Computed values

compound & system & theory & remark & harmonic frequency ω [cm^-1] \\
\hline
amorphous SiO2 with 4.1 OH per nm² & band of the O-H stretch of OH bonded to Hf (the lower in wavenumber of 2 such; one mode per cell) at the reacting site after the step O-H* + O-Hf(OH)3* → (O)2Hf(OH)2* + H2O (earlier: HfCl4 binds at O-H and loses Cl as HCl, then H2O replaces the grafted group's Cl with OH, releasing HCl (three times)), 1.5 nm² cell & PBEsol & such values missed their lab check in r2SCAN+rVV10; one small patch, and a learned potential made the glass; the product may have lower forms & 3729 \\